{"compound": "hydroxylated m-HfO₂(1̄11) surface (OH coverage: 2.3 nm⁻² terminal, 2.3 nm⁻² bridging)", "system": "band of the O-H stretch of weakly hydrogen-bonded OH bonded to Hf (one mode per cell) at the reacting site after the step O-H* + RuCp2 → O-Ru(C5H5)* + CpH, 1.3 nm² cell", "method": "GGA-PBEsol", "remark": "the product may have lower forms", "average length of the stretching bonds [Å]": 0.977}
{"compound": "Ti2AlC", "space_group": "P63/mmc", "system": "Rh migration by the interstitial mechanism", "method": "RPBE on r²SCAN geometries", "remark": "not checked against measurements", "activation energy for migration within the (001) plane [eV]": 0.47, "upper bound on the 3D migration barrier [eV]": 7.51, "solution energy at the highest saddle point, relative to bulk Rh [eV]": 0.33}
{"compound": "In-Zn-O in the amorphous phase (In:Zn at. ratio 2:1)", "system": "In atom (bonded to 5 O; 2.96 Å from the defect) at an O vacancy (charge 0; the missing O was bonded to 3 In and 1 Zn; nearest metals In at 2.0 Å, In at 2.1 Å, In at 2.5 Å, Zn at 2.8 Å and In at 3.0 Å)", "method": "LAK on r²SCAN geometries", "remark": "such values missed their lab check, which had only other elements; a learned potential made the glass; it may ionize in a larger cell", "¹¹⁵In quadrupole coupling C_Q (eQV_zz/h) [MHz]": -210}
{"compound": "cubic zirconium nitride", "space_group": "Fm3̄m", "system": "(111)-oriented surface, 15.9 Å slab, with a stepped cut in a cell of 6.49 × 6.49 Å at 60°, on one of the slab's two faces, for the Zr atom 2.12 Å below the outermost atom", "method": "r²SCAN", "remark": "r2SCAN probably overstates the clean faces' magnetism", "net Bader charge [e]": 2.18, "shortest Zr-N interatomic distance [Å]": 2.279, "local magnetic moment [μB]": 0.00}
{"compound": "monoclinic Al₇BN₈", "space_group": "Cm", "system": "Ir_{B}, an ordered alloy", "method": "HSE06", "remark": "a charge may not be stable; the carriers may be the host's own", "lowest stable defect charge state [e]": -4}
{"compound": "GaN(101̄0) surface passivated with one fluorine atom on every top-layer gallium and one hydrogen atom on every top-layer nitrogen", "system": "etch step *GaF + HCl(g) → *GaF-Cl + H (on 1 N) (HCl splitting its H-Cl bond), 0.99 nm² cell", "method": "RPBE//r²SCAN+rVV10", "remark": "not checked against measurements; other bonds change too", "lowest-energy-product ΔE for the same dissociation, from separated reactants, bonding may differ from the equation [eV]": 0.91}
{"compound": "Y₂Si₂O₇ in the amorphous state", "system": "one H2O molecule, at one cell's bottleneck, in a ring of 3 Y, 3 Si and 6 O atoms, centred 1.67 Å from the nearest atom of the undisturbed glass, closest contact H to O 1.72 Å", "method": "r²SCAN+rVV10", "remark": "a learned potential made the glass; for the intact gas, which may also react with the glass; a lower path may be missing", "diffusion jump length λ [Å]": 2.6, "largest net host-atom displacement for the hop across the barrier [Å]": 0.7, "single-hop migration barrier from the shallower site (coarser settings) [eV]": 0.10, "barrier height of that single hop above the lower of its two minima, at coarser numerical settings [eV]": 1.27}
{"compound": "cubic yttrium oxide", "system": "Oᵢ–Oᵢ pair, charge +1, spin 1/2, about C1 symmetry, nucleus: O with 1 O at 1.46 Å and 3 Y at 2.23 to 2.43 Å, part of the defect, 2.72 Å from the atom with the most spin", "method": "r²SCAN on HSE06 geometries", "e²qQ/h for ¹⁷O [MHz]": -17.9, "integrated spin magnetization in the atom's Voronoi volume [electrons]": 0.007}
{"compound": "Zn-O bond cleavage in Zn(OH)(H₂O)₂-OIn(OH)₂(H₂O) (a cluster model for In, Ga, Zn or Sn oxides such as IGZO or ITO) by aqueous HCl", "system": "3 further explicit waters, etchant at 1 mol/L, its parts already together, a path on which the metal first binds the new group", "method": "PBE0-D3(BJ)/SMD//B3LYP-D4", "remark": "this method missed its lab check; the metal has fewer neighbors than in many solids, so may react far more easily than its film; the metal may hold too few waters; ωB97M-V's barriers on metals are below measured ones; forms with a further bridge, which can be much lower, were left out", "effective activation Gibbs energy at 25 °C (maximum rise above the lowest preceding minimum, reactants included) [kJ/mol]": 46.1, "base-10 logarithm of the per-bond Eyring rate in s⁻¹ at 25 °C and a pre-associated etchant concentration of 1 mol L⁻¹": 4.7}
{"compound": "an As vacancy near the interface of HfO2 on GaAs(110)", "system": "7.1 Å into the GaAs from interface 1, the upper (110) face of GaAs against HfO2, at a site bonded to 4 Ga", "method": "HSE06", "remark": "one site in one model; the defect moves or rebonds away from this site", "total spin magnetisation in charge state -2 [μB]": 1, "shortest Ga–Ga internuclear distance across the vacancy with defect charge q = -2 [Å]": 2.47, "largest atomic Hirshfeld spin population, on Ga, charge state -2 [μB]": 0.17}
{"compound": "zincite (zinc oxide)", "system": "Hᵢ–N_{O} pair, net spin 1 μB at charge +3 and 0 μB at charge +2", "method": "DD-r²SCAN", "remark": "one charge is never the lowest (negative U); the pair isn't bound at some charges; such values missed their lab check", "vertical transition energy for radiative electron capture, initial charge state +3 [eV]": 1.20, "vertical valence-band-to-defect transition energy, initial charge +3 [eV]": 2.15}
{"compound": "oxygen vacancy (V_O) in amorphous indium gallium zinc oxide with In:Ga:Zn = 2:1:2", "system": "mean over sites", "method": "HISS", "remark": "a learned potential made the glass; not checked against measurements; leaves out sites that trap nothing, so probably too deep for the whole film; some of its traps are shallow in r2SCAN, and may ionise in a larger cell", "(0/2+) level's depth below the conduction band minimum [eV]": -0.08, "Ec − E(+2/0), both charge states taken after any downhill hop [eV]": -0.22}
{"compound": "metal-ferroelectric-metal stack of (111)-oriented Pca2_1 Hf₀.₅Zr₀.₅O₂ and Pt(111) electrodes at zero bias", "system": "6 cation planes thick, ordered alloy, fcc Pt strained to fit the film, abrupt single-domain model, polarization counted from cubic fluorite, with Y in place of all the outermost cations and 1/2 O removed for each outermost cation at its top interface, polarized toward the top interface, at the interface that the polarization points away from", "method": "r²SCAN+rVV10", "remark": "not checked against measurements; an electrode reconstructed", "areal density of Zr(film)–Pt(electrode) contacts [per nm²]": 8.8, "d_min(Zr_film–Pt_electrode) [Å]": 3.15, "interatomic distance averaged over Zr(film)···Pt(electrode) contacts [Å]": 3.37}
{"compound": "amorphous multicomponent oxide with In, Ga and Zn cations in a mole ratio of 2:1:3", "system": "O atom (bonded to 4 Zn; 3.06 Å from the defect) at an O vacancy holding two H (charge +2; as one H on metal and a hydroxyl; the missing O was bonded to 1 Ga and 3 Zn; nearest metals Zn at 1.9 Å, Zn at 2.0 Å, Zn at 2.3 Å, Ga at 3.1 Å and Zn at 3.4 Å)", "method": "LAK on r²SCAN geometries", "remark": "such values missed their lab check; a learned potential made the glass", "electric quadrupole coupling constant C_Q of the O-17 nucleus [MHz]": -2.40}
{"compound": "the aqueous cleavage of the Si-O bond of Si(OH)3-OSi(OSiH3)3 (a cluster model of SiO2) by acid hydrolysis with H3O⁺", "system": "3 further explicit waters, etchant at 1 mol/L, associative path", "method": "ωB97M-V/SMD//B3LYP-D4", "remark": "this method missed its lab check; probably too high, as the hydronium must stay beside the bond", "effective activation Gibbs energy at 25 °C (maximum rise above the lowest preceding minimum, reactants included) [kJ/mol]": 86.2, "log10 of the Eyring rate constant per bond (s⁻¹) at 25 °C and 1 M etchant": -2.3, "dilute-limit log k at 25 °C (k = second-order Eyring rate constant per bond in M⁻¹ s⁻¹)": -2.3}
{"compound": "gas-phase formation of TaH₂F₃ and SiH₃F from TaHF₄ and SiH₄ via ligand exchange", "method": "ωB97X-D3(BJ)", "Δ‡S at 298 K and 1 bar (singlet PES, referenced to separated reactants) [J/(mol K)]": -142.9, "ZPE contribution to ΔH‡ relative to the separated reactants on the singlet surface [kJ/mol]": 8.2}
{"compound": "adsorbate-free Mo(110)", "system": "band of the O-C stretch of CH3 bonded to O (one mode per cell) at the reacting site before the step OMe* → H2C=O* + H* (earlier: OMe is adsorbed alone), 1.1 nm² cell", "method": "rev-vdW-DF2", "remark": "such values missed their lab check in r2SCAN+rVV10", "ν̃_harm [1/cm]": 973}
{"compound": "low-density amorphous InGaZnO₄ (5.53 g/cm³)", "system": "O atom (bonded to 3 In and 1 Ga; 3.10 Å from the defect) at an O vacancy with one H 2.5 Å away (charge -1; as H on metal; the missing O was bonded to 4 In; the metals nearest to the vacant site are In at 1.9 Å, In at 2.0 Å, In at 2.5 Å, In at 2.7 Å and Ga at 3.6 Å)", "method": "r²SCAN", "remark": "such values missed their lab check; a learned potential made the glass; metals trap two of the electrons, and in HSE06 such forms are almost never as stable as charge +1; includes a lasting rearrangement of the glass; the sign means little, as η is near 1", "electric quadrupole coupling constant C_Q of the O-17 nucleus [MHz]": -2.06, "quadrupole asymmetry parameter η": 0.94}
{"compound": "β-Si₃N₄(0001) with 6.0 NH₂/nm² and 6.0 NH/nm²", "system": "band of the Si-N stretch of NH2 bonded to Si (2 modes per cell) at the reacting site before the step N-HfCl(NH2)2* + NH3 → N-Hf(NH2)3* + HCl (earlier: HfCl4 binds at N-H and loses Cl as HCl, then NH3 replaces the grafted group's Cl with NH2, releasing HCl (twice)), 1.5 nm² cell", "method": "rev-vdW-DF2", "average length of the stretching bonds [Å]": 1.744}
{"compound": "SiON wet-etch step in which OH⁻ cleaves the Si-O bond of the model cluster Si(OH)₃-OSi(NH₂)₃ in water", "system": "3 further explicit waters, etchant at 1 mol/L, associative path", "method": "B3LYP-D4/C-PCM", "remark": "this method missed its lab check", "rise in G at 25 °C evaluated between the same two points as the ωB97M-V barrier [kJ/mol]": 70.0}
{"compound": "a shorted capacitor of wurtzite Al0.67Sc0.33N (0001) between Mo(110) electrodes", "system": "8 cation planes thick, ordered alloy with zigzag chains of the rarer cation, bcc Mo strained to fit the film, single domain, with 1/3 O added for each outermost cation at its top interface, polarized away from the top interface", "method": "HSE06 band edges on the r²SCAN+rVV10 line-up", "remark": "this method missed its lab check; an interface reacted", "n-type Schottky barrier with polarisation pointing away from the interface [eV]": 1.74, "n-type SBH (polarization into the interface) [eV]": 1.74, "hole injection barrier at the electrode from which the polarization points away [eV]": 2.49, "depth of the valence-band maximum below the electrode Fermi level (P toward the interface) [eV]": 2.48}
{"compound": "NH2 adsorbed on bare anatase TiO2(001)", "system": "coverage 0.78 per nm², intact", "method": "ωB97M-V//r²SCAN+rVV10", "remark": "not checked against measurements; the real surface's reconstruction is left out; the surface is metastable, as it has a lower form; a bond of the surface opens", "binding energy to the surface (negative if bound) [eV]": -1.51}
{"compound": "adsorbate-free Cu(111)", "system": "Co atom (bonded to 4 C, and to 3 Cu of the surface; one of 2 alike) of intact adsorbed dicobalt hexacarbonyl tert-butylacetylene, coverage 0.67 per nm²", "method": "r²SCAN ΔSCF on r²SCAN+rVV10 geometries", "remark": "its lab check passed, but had no case like this; partly dissociated, with a bond stretched by over 18%; its calibration, in a metal, may not carry over; less sure for a transition metal in a compound", "binding energy of the Co 2p3/2 photoemission line (zero at the Fermi level, calibrated using one measured line) [eV]": 779.38}
{"compound": "otherwise adsorbate-free β2(2×4) InAs(001)", "system": "reaction H* + H* → H2(g) (recombinative desorption) at a threefold atom at the trench's edge and the dimer atom that it bears (In-H and As-H), 2.96 nm² cell", "method": "RPBE//r²SCAN+rVV10", "remark": "not checked against measurements", "net reaction energy to the desorbed, separated products [eV]": -0.29, "reaction energy to the adsorbed products, before desorption [eV]": -0.26, "energy cost of desorbing the gaseous product from the surface [eV]": -0.03}